Computed values

Crystal & Symmetry & System & Functional & Remark & Result \\
\hline
cubic Rh3Sm(221) & No. 221 & - & r²SCAN & - & adsorption energy of H2O by r2SCAN -1.07 eV; adsorption energy of NH3 by r2SCAN -0.91 eV; adsorption energy of H2O less that of NH3 by r2SCAN -0.167 eV \\
LaBiO3 & R3c & interstitial Mg & the study of a defect (r2SCAN, against HSE06's band edges) & - & defect's formation energy in mid-gap, under the growth that favours it 3.04 eV; interstitial's formation energy in mid-gap, from its element -0.59 eV \\
tetragonal ordered RbK0.125Na1.875SbSe4(301) & No. 82 & - & r²SCAN & perhaps lowered by a distortion & surface energy 0.27 J/m² \\
rhombohedral HfSrAs2 & No. 166 & - & r2SCAN+rVV10 & - & bulk modulus 77 GPa \\
tetragonal Ir2Ba3O7 & No. 139 & - & r²SCAN & - & shear modulus 63 GPa; Young's modulus 164 GPa \\
Tc3NiP4 & Pm & - & r²SCAN & - & bulk modulus 212 GPa \\
tetragonal ordered MgTe0.25Se0.5S0.25(114) & No. 115 & - & r2SCAN+rVV10 & - & ionization energy 6.01 eV \\
tetragonal RhY2 & No. 140 & - & r²SCAN & - & calculated band gap 0.00 eV \\
rhombohedral Rh3La2Ge(01-12) & No. 166 & - & RPA, on RPBE's structures & - & adsorption energy of OH in the RPA -1.19 eV; adsorption energy of O in the RPA -1.48 eV; adsorption energy of O less that of OH in the RPA -0.29 eV \\
monoclinic CuAs2O6(111) & No. 12 & - & r2SCAN+U & - & surface energy 0.88 J/m² \\
orthorhombic Cr2V2C3 & No. 63 & - & r²SCAN & - & shear modulus 155 GPa; Young's modulus 382 GPa \\
cubic BeHg3Te4 & No. 215 & - & HSE06+D3 & - & calculated band gap 1.10 eV \\